Simulation summary

Formula, System, Theory, Remark, Migration barrier of the pair of substitutional Mg and a vacancy on Rh sites (along [-101]) [eV], Migration barrier of the pair of substitutional Mg and a vacancy on Rh sites (along [1-21]) [eV]
lateral Mg transport along the coincidence interface of the (111) face of Rh with the Si-terminated (111) face of 3C-SiC, "4:3 coincidence cell, rotation angle 30°, SiC strained by 0.7% and 0.7%", RPBE, the same calculation in r2SCAN missed its lab check; an idealized interface, 1.69, 1.69